DFT results

When the (010) facet of IrSiTe [P2$_1$/c, monoclinic] (6.3-Å-thick slab) is calculated with PET-OMat-S (machine-learned potential), the E$_{surf}$ is 1.21 J m-2.
We ran vdW-DF3-opt2 on the (110) surface of Zr3AuC [Cmcm] (12.9 Å film) (remark: doubtful: it includes the strain energy of another functional's geometry) and found that its E$_{surf}$ is 2.21 J m-2.
We ran r2SCAN meta-GGA on the (100) facet of Pd$_3$Fe [I4/mmm, tetragonal] (3.8-Å-thick slab) and found that its E$_{surf}$ is 1.72 J m-2.
When the (110) surface of TaNb6Ru7 [C2/m] (8.5 Å film) is calculated with GGA-PBEsol, the E$_{surf}$ is 2.87 J m-2.
When the (010) facet of Al$_5$Cu$_2$Co$_2$Ir [C2/m, monoclinic] (4.0-Å-thick slab) is calculated with GGA-PBEsol, the E$_{surf}$ is 1.86 J m-2.
When the (10-10) surface of IrF3 [R-3c] (7.1 Å film) is calculated with HSE06 hybrid DFT (remark: doubtful: it includes the strain energy of another functional's geometry), the E$_{surf}$ is 1.60 J m-2.
We ran MACE-MPA-0 (machine-learned potential) on the (010) facet of ZnAgAu$_6$Ba$_2$ [C2/m, monoclinic] (10.3-Å-thick slab) (remark: doubtful) and found that its E$_{surf}$ is 0.52 J m-2.
When the (010) facet of Zr$_2$Sc$_2$O$_7$ [C2/m, monoclinic] (8.9-Å-thick slab) is calculated with optB88-vdW, the E$_{surf}$ is 1.21 J m-2.
We ran GGA-PBEsol on the (11$\bar{2}$0) facet of Zn$_2$YbAs$_2$ [P$\bar{3}$m1, trigonal] (4.1-Å-thick slab) and found that its E$_{surf}$ is 0.76 J m-2.
When the (100) surface of ScSeS [P-1] (3.7 Å film) is calculated with GGA-PBEsol, the E$_{surf}$ is 0.57 J m-2.
When the (010) facet of Co$_2$Ge$_3$ [C2/c, monoclinic] (7.4-Å-thick slab) is calculated with r2SCAN+rVV10, the E$_{surf}$ is 1.29 J m-2.
When the (11-20) surface of Hf2GaN [R3m] (6.3 Å film) is calculated with HSE06 hybrid DFT (remark: doubtful: it includes the strain energy of another functional's geometry), the E$_{surf}$ is 1.98 J m-2.
When the (001) surface of YNi2Zn4 [P42/mnm] (8.0 Å film) is calculated with DFT-LDA (remark: doubtful: it includes the strain energy of another functional's geometry), the E$_{surf}$ is 2.01 J m-2.
We ran PET-OMat-S (machine-learned potential) on the (100) surface of BaMn2Ge2 [I4/mmm] (6.0 Å film) and found that its E$_{surf}$ is 0.90 J m-2.
We ran GGA-PBEsol on the (010) facet of PdPtSi [Amm2, orthorhombic] (9.3-Å-thick slab) (remark: doubtful: the cells may differ in a second way, such as a distortion that only some of them made, so their differences needn't come from the stated change) and found that its E$_{surf}$ is 2.07 J m-2.
We ran SevenNet-0 (machine-learned potential) on the (100) facet of MgSr$_2$Sb$_2$ [Cmc2$_1$, orthorhombic] (9.5-Å-thick slab) and found that its E$_{surf}$ is 0.56 J m-2.
When the (010) facet of Al$_4$AuPdY$_2$ [Amm2, orthorhombic] (4.3-Å-thick slab) is calculated with GGA-PBEsol, the E$_{surf}$ is 1.55 J m-2.
We ran HSE06 hybrid DFT on the (100) surface of Au2In [Cmc21] (6.6 Å film) (remark: doubtful: it includes the strain energy of another functional's geometry) and found that its E$_{surf}$ is 0.82 J m-2.
When the (100) facet of AlAsO$_4$ [P2$_1$, monoclinic] (8.9-Å-thick slab) is calculated with r2SCAN+D4 (remark: doubtful: a missing or small moment may come from starting with too little spin, or none), the E$_{surf}$ is 2.23 J m-2.
When the (010) facet of Zn$_6$Ni$_5$Ir [Cmmm, orthorhombic] (6.1-Å-thick slab) is calculated with GGA-PBEsol, the E$_{surf}$ is 1.87 J m-2.
We ran HISS on the (100) facet of SnLaMg [P4/nmm, tetragonal] (4.6-Å-thick slab) (remark: doubtful: it includes the strain energy of another functional's geometry) and found that its E$_{surf}$ is 0.95 J m-2.
When the (010) facet of Sr$_4$SbBr$_5$ [C2/m, monoclinic] (6.9-Å-thick slab) is calculated with r2SCAN+SOC (remark: doubtful: it includes the strain energy of another functional's geometry), the E$_{surf}$ is 0.45 J m-2.
When the (11$\bar{2}$0) facet of CdBaOPo [P6$_3$mc, hexagonal] (8.9-Å-thick slab) is calculated with GGA-PBEsol, the E$_{surf}$ is 0.29 J m-2.
We ran DFT-LDA on the (100) surface of Pt2CuAl [I4/mmm] (6.0 Å film) (remark: doubtful: it includes the strain energy of another functional's geometry) and found that its E$_{surf}$ is 2.26 J m-2.